{"compound": "HHgI", "space_group": "P1", "method": "GLLB-SC", "electron band mass [m₀]": 0.44}